DFT results

Q: What does transition-state theory on rev-vdW-DF2//r2SCAN+rVV10 give for WOCl4 adsorbed on a full inhibitor layer of butanethiol (bound by BuSH → C4H9S* + ½ H2; 6.1 per nm²), less one molecule per cell, on bare W(110) (1.48 nm² cell, gas at 10 Pa) (remark: not checked against measurements; it binds more strongly between the inhibitors; the adsorbed precursor is ionized, so this holds only at about one per cell; the reference layer relaxed to a lower form; with estimated vibrations)?
A: The log10 of the equilibrium fractional coverage by the intact molecule, ignoring reactions (400 °C) is -2.8.